DFT results

[DFT (PBE)] R8 germanium(11-20) slab in R-3, H-terminated 17.3 Å slab: electron affinity χ = 4.02 eV
[DFT (PBEsol)] rhombohedral NaSbSeTe(11-20) slab in R3m, 6.3 Å slab: electron affinity χ = 4.00 eV
[r2SCAN+rVV10] rhombohedral ordered AlTe0.5Se0.5 in R3m, freestanding sheet, 2L: electron affinity χ = 3.87 eV
[DFT (LDA)] tetragonal ordered In0.2Ga0.8As(1 0 0) slab in I-4, 4.6 Å slab: electron affinity χ = 4.33 eV
[DFT (r2SCAN)] Cd2HgSTe2 in Imm2, (010) surface, 8.9 Å film: electron affinity χ = 4.16 eV
[DFT (PBEsol)] La2IrAgSb2 in R3m, (11-20) surface, 9.5 Å film: electron affinity χ = 3.45 eV
[PBEsol+D3(BJ)] triclinic triarsenic acid (H5As3O10) in P-1, freestanding sheet, 1 ML: electron affinity χ = 4.02 eV
[hybrid DFT (HSE06)] SiGe in Imm2, (010) surface, 6.5 Å film, hydrogen-capped: electron affinity χ = 3.53 eV
[HSE06@PBE] HfO2 in P42/nmc, (100) surface, 5.4 Å film: electron affinity χ = 1.59 eV; vs measured: HfO2 (phase not stated): electron affinity 2.5 eV
[PBE+D3(BJ)] tetragonal ordered AgI0.5Br0.5(1 0 0) slab in P4/nmm, 8.6 Å slab: electron affinity χ = 4.24 eV
[r2SCAN+D4] cubic sodium selenoantimonate(0 0 1) slab in I-43m, 18.5 Å slab: electron affinity χ = 4.50 eV
[PW91] rhombohedral ZnSnAsSb(11-20) slab in R3m, 10.6 Å slab: electron affinity χ = 4.37 eV
[vdW-DF-cx] WMoS4 in C2/m, sheet, 2 layers: electron affinity χ = 4.26 eV
[WC] orthorhombic ordered Ge0.5Si0.5O2(1 0 0) slab in Cmmm, 6.1 Å slab: electron affinity χ = 5.23 eV
[PBE0@PBE] orthorhombic GaTeCl in Pnnm, freestanding sheet, 3L: electron affinity χ = 3.69 eV
[r2SCAN+D3(BJ)] monoclinic ordered Hf0.5Ti0.5SSe in P2/m, freestanding sheet, 2L: electron affinity χ = 5.53 eV
[DFT (PBE)] tolbachite (CuCl2) in C2/m, sheet, 3 layers: electron affinity χ = 6.49 eV
[PBE+D3(BJ)] Mg3SSeTe in Imm2, (100) surface, 6.4 Å film: electron affinity χ = 3.08 eV
[HSE06@PBE] trigonal SrZn2N2(11-20) slab in P-3m1, 3.6 Å slab: electron affinity χ = 2.51 eV
[HSE06@PBE] orthorhombic magnesium silicon nitride(0 1 0) slab, 12.9 Å slab: electron affinity χ = 2.11 eV
[PBE0@PBE] trigonal rubidium hexafluorostannate (Rb2SnF6) in P-3m1, (10-10) facet, 21.4 Å slab: electron affinity χ = 1.50 eV
[hybrid DFT (HSE06)] CaMgSi in Pnma, (010) surface, 11.0 Å film: electron affinity χ = 3.05 eV
[DFT (PBE)] rock-salt AgCl in Fm-3m, (001) surface, 14.0 Å film: electron affinity χ = 4.52 eV; vs measured: AgCl (Fm-3m): electron affinity 3 eV
[RPBE] GeSb2Se4 in R3m, sheet, 1 layer (remark: doubtful): electron affinity χ = 5.56 eV